{"compound": "CuCdAlSe3", "space_group": "Cm", "method": "DFT-PBEsol", "remark": "doubtful: the gap is so narrow that the bands may be inverted", "hole mass (harmonic mean over directions) [m_e]": 0.139}
{"compound": "Pb3ZrTi2O9", "space_group": "Cmmm", "system": "at 6 GPa", "method": "LAK", "remark": "doubtful", "electron effective mass [electron masses]": 0.79}
{"compound": "Pb6Cd4Se4TeS5", "space_group": "Pm", "system": "-3% uniaxial strain along [100]", "method": "DFT-PBEsol", "volume [Å³ per atom]": 25}
{"compound": "UV2", "space_group": "Fd-3m", "method": "HISS", "computed band gap [eV]": 0.0}
{"compound": "NaCl-type indium arsenide", "method": "DFT-PBEsol", "bulk modulus [GPa]": 73, "experiment": "bulk modulus = 40.6 GPa (6-coordinate, high-pressure phase)"}
{"compound": "Mg3Pd4Cd2", "space_group": "P-3m1", "method": "hybrid DFT (HSE06)", "volume [Å³ per atom]": 17}
{"compound": "Bi8Te3", "space_group": "R-3m", "method": "SevenNet-0+D3(BJ) (machine-learned potential)", "remark": "without LO-TO splitting", "highest zone-center phonon [cm⁻¹]": 130}
{"compound": "VSSe", "space_group": "Cm", "system": "ferromagnetic order", "method": "r²SCAN+D3(BJ)", "lattice constant a [Å]": 12.52, "lattice constant b [Å]": 3.248, "lattice constant c [Å]": 9.691, "density [g/cm³]": 4.762, "mean distance to the nearest neighbour [Å]": 2.392, "β of the conventional cell [°]": 120.7}
{"compound": "Cu5In2", "space_group": "Cccm", "method": "DFT (r2SCAN)", "volume [Å³ per atom]": 14}
{"compound": "PtPdSi2", "space_group": "P4/mmm", "method": "PET-OMat-S (machine-learned potential)", "bulk modulus [GPa]": 167}
{"compound": "Ag2HgGeTe2S2", "space_group": "C2", "method": "vdW-DF3-opt2", "remark": "doubtful: it includes the strain energy of another functional's geometry", "formation energy [eV per atom]": -0.1}
{"compound": "Pd2Sn", "space_group": "Cmc21", "method": "hybrid DFT (HSE06)", "density of states within about 0.4 eV of the Fermi level [states/eV per atom]": 0.327}
{"compound": "RuNi2Al3", "space_group": "P-3m1", "method": "hybrid DFT (HSE06)", "volume [Å³ per atom]": 12}
{"compound": "quaternary Heusler CrFeCoGe", "method": "DFT-PBEsol", "density of states within about 0.2 eV of the Fermi level [states/eV per atom]": 0.731, "mean Fermi velocity [10⁵ m/s]": 1.406, "spin polarisation near the Fermi level [%]": 98.45, "shear modulus (Hill average) [GPa]": 65.87, "Young's modulus (Hill average) [GPa]": 181.1, "elastic constant C11 [GPa]": 267.7}
{"compound": "CoAu7Si2", "space_group": "I4/mmm", "system": "same cell size and shape as CoPt7Si2", "method": "DFT (r2SCAN)", "magnetic moment [μB per atom]": 0.2}
{"compound": "cubic BaMoO3", "method": "hybrid DFT (HSE06)", "density of states within about 0.4 eV of the Fermi level [states/eV per atom]": 0.286}
{"compound": "Pd3Al", "space_group": "Pm-3m", "method": "DFT-PBEsol", "bulk modulus [GPa]": 192}
{"compound": "C18H4I4N4S4", "space_group": "P-1", "system": "at 6 GPa", "method": "r²SCAN+rVV10", "hole mass (harmonic mean over directions) [m_e]": 1.011}
{"compound": "MgAg6Al", "space_group": "P4/mmm", "method": "DFT (r2SCAN)", "volume [Å³ per atom]": 17}
{"compound": "HP1-silicon disulfide", "space_group": "P2_1/c", "system": "shear strain of +1.2% between the [010] and [100] directions", "method": "HSE06+D3", "computed smallest direct gap [eV]": 4.529, "hole mass (harmonic mean over directions) [m_e]": 1.553, "energy relative to the unstrained cell [meV/atom]": 0.060, "shear stress [GPa]": 0.065}
{"compound": "HfZrTa6Ge4", "space_group": "Amm2", "method": "PET-OMat-S (machine-learned potential)", "lowest optical phonon at the zone centre (negative if imaginary) [cm⁻¹]": 25.88}
{"compound": "CsScSe2", "space_group": "C2/c", "method": "DD-r²SCANH", "computed smallest direct gap [eV]": 4.058}
{"compound": "cerium nitride (CeN)", "space_group": "Fm-3m", "system": "+1% equibiaxial strain in (111), other strain components zero", "method": "MACE-MPA-0 (machine-learned potential)", "energy relative to the unstrained cell [meV/atom]": 3.346, "mean in-plane stress, positive in tension [GPa]": 3.277}
{"compound": "YAgAl", "space_group": "Pnma", "method": "PET-OMat-S (machine-learned potential)", "bulk modulus [GPa]": 72}